DFT results

HSE06 run on orthorhombic Sc2 Si3 (100) surface (Fdd2), 4.5 Å thick film (remark: doubtful: it includes the strain energy of another functional's geometry) finished: E_surf = 1.2 J m-2
MACE-MPA-0 (machine-learned potential) run on tetragonal Pd1 Ta1 (110) surface (P4/nmm), 11.6 Å thick film finished: E_surf = 1.9 J m-2
r2SCAN run on tetragonal Br4 Cl2 Rb2 Te1 (101) surface (I4/m), 12.2 Å thick film (remark: doubtful: the cells may differ in a second way, such as a distortion that only some of them made, so their differences needn't come from the stated change) finished: E_surf = 0.1 J m-2
r2SCAN run on tetragonal Cu1 Pd2 V1 (110) surface (P4/mmm), 5.8 Å thick film finished: E_surf = 2.0 J m-2
SevenNet-l3i5 (machine-learned potential) run on monoclinic As1 Mo2 S2 (110) surface (P2_1/m), 11.2 Å thick film (remark: doubtful: the cell's symmetry or starting geometry may have kept it from a lower structure) finished: E_surf = 1.5 J m-2
GAM run on rhombohedral Al6 Au1 Ge4 La2 (10-11) surface (R-3m), 7.3 Å thick film (remark: doubtful: it includes the strain energy of another functional's geometry) finished: E_surf = 0.7 J m-2
r2SCAN+SOC run on orthorhombic B1 Pt2 Rh1 (100) surface (Pmmn), 5.6 Å thick film (remark: doubtful: it includes the strain energy of another functional's geometry) finished: E_surf = 1.9 J m-2
r2SCAN+rVV10 run on YAuO (P4/nmm), (100) surface, 9.5 Å film finished: E_surf = 1.3 J m-2
PBEsol run on tetragonal Cu1 Ga2 La1 Mg1 (100) surface (I-4m2), 6.4 Å thick film finished: E_surf = 1.3 J m-2
PBEsol run on Nb5VW4 (P4/mmm), (101) surface, 12.5 Å film finished: E_surf = 3.4 J m-2
PET-OMAD-S (machine-learned potential) run on baddeleyite-type ScOF (010) surface, 5.1 Å thick film finished: E_surf = 2.0 J m-2
PET-MAD-S 1.6 (machine-learned potential) run on tetragonal Au5 Ca4 In1 (110) surface (P4/mmm), 7.6 Å thick film finished: E_surf = 0.7 J m-2
SCAN run on trigonal Al1 Ge1 P1 (11-20) surface (P3m1), 9.8 Å thick film (remark: doubtful: it includes the strain energy of another functional's geometry) finished: E_surf = 1.1 J m-2
MACE-MPA-0 (machine-learned potential) run on tetragonal Ca1 Mn1 Sb2 (101) surface (P4/nmm), 7.9 Å thick film (remark: not the ground state) finished: E_surf = 0.5 J m-2
vdW-DF3-opt1 run on hexagonal Ta1 Zn3 (0001) surface (P6_3/mmc), 6.7 Å thick film (remark: doubtful: it includes the strain energy of another functional's geometry) finished: E_surf = 2.0 J m-2
HSE12 run on cubic Al1 Cu1 Nb1 Ni1 (110) surface (F-43m), 4.2 Å thick film (remark: doubtful: it includes the strain energy of another functional's geometry) finished: E_surf = 2.0 J m-2
SCAN+rVV10 run on K2NaI3 (Immm), (100) surface, 9.5 Å film (remark: doubtful: it includes the strain energy of another functional's geometry) finished: E_surf = 0.3 J m-2
r2SCAN run on tetragonal C1 S3 Sc4 (100) surface (I4/mmm), 12.6 Å thick film finished: E_surf = 0.7 J m-2
PBEsol run on rhombohedral Al3 Cu1 Ti4 (11-20) surface (R3m), 7.1 Å thick film finished: E_surf = 1.7 J m-2
r2SCAN run on monoclinic ordered CdS0.25Se0.75 (010) surface (C2/m), 3.9 Å thick film finished: E_surf = 0.4 J m-2
HSE06 run on orthorhombic Co5 Ta1 (100) surface (Cmmm), 5.3 Å thick film (remark: doubtful: it includes the strain energy of another functional's geometry) finished: E_surf = 1.8 J m-2
MACE-MPA-0 (machine-learned potential) run on tetragonal Ge2 O1 Sc4 (100) surface (I4/mmm), 6.2 Å thick film finished: E_surf = 1.1 J m-2
r2SCAN run on monoclinic Ni1 Si2 Y2 (001) surface (C2/m), 8.8 Å thick film finished: E_surf = 1.2 J m-2
PET-OMAD-S (machine-learned potential) run on SrPt2As2 (P21/c), (001) surface, 13.3 Å film finished: E_surf = 0.7 J m-2